formula & symmetry & system & functional & result \\
\hline
ScInTe$_{3}$ & R3m & temperature: 600, bands: hse06, carriers: electrons, doping: 19 & AMSET without the carriers' screening of phonons (r2SCAN's bands fitted to HSE06's, with spin-orbit coupling) & Seebeck coefficient with 10¹⁹ electrons per cm³ at 600 K by AMSET -397 μV/K; peak power factor with electrons at 600 K by AMSET 17.6 μW/(cm K²); peak power factor with electrons at 600 K by AMSET along the best axis 18.6 μW/(cm K²); ratio of the best axis's peak power factor with electrons at 600 K by AMSET to the worst axis's at that doping 1.2; peak figure of merit with electrons at 600 K for an assumed lattice 0.72 \\
Re$_{2}$N & P6$_{3}$/mmc & - & r²SCAN & shear modulus 210 GPa; Young's modulus 540 GPa \\
AgCuInGaTe$_{4}$ & I$\bar{4}$ & (102)-oriented surface & r2SCAN+rVV10 & surface energy 0.47 J/m² \\
BaPt & P63/mmc & - & r²SCAN & spin polarisation of the current, negative for the minority spin 0.00 %; lowest plasma frequency of any direction 2.23 eV; highest plasma frequency of any direction 2.61 eV; resistivity times mean free path 50.1 10⁻¹⁶ Ω m²; resistivity times mean free path, along the best axis 47.8 10⁻¹⁶ Ω m²; resistivity times mean free path, along the worst axis 51.3 10⁻¹⁶ Ω m² \\
BaCuSn$_{2}$ & Cmcm & (110)-oriented surface & DFT-LDA & surface energy 0.73 J/m² \\
Sr$_{3}$GaN$_{3}$ & P6$_{3}$/m & (10$\bar{1}$2)-oriented surface & r²SCAN & surface energy 0.78 J/m² \\
CuMg2GaTe4 & I-42m & - & r2SCAN+rVV10 & density 4.78 g/cm³; energy above competing phases 41 meV/atom; cohesive energy 3.24 eV/atom \\
ZnSb2O6 & P42/mnm & - & Boltzmann equation in r2SCAN & share of the lattice thermal conductivity that is tunnelling between modes at 300 K by the Boltzmann equation in r2SCAN 1.86 %; ratio of the best direction's lattice thermal conductivity to the worst's at 300 K by the Boltzmann equation in r2SCAN 1.05; lattice thermal conductivity in its worst direction at 300 K by the Boltzmann equation in r2SCAN 19.05 W/(m K); mean width of the phonons, as a share of their frequency, at 300 K by the Boltzmann equation in r2SCAN 1.05 %; mean lattice thermal conductivity in r2SCAN at 300 K 19.38 W/(m K) \\